Simulation summary

crystal	space group	functional	remark	highest phonon wavenumber at q = 0 (without LO–TO splitting) [1/cm]
Cr1 Si1	#198	HSE12s	without LO-TO splitting	470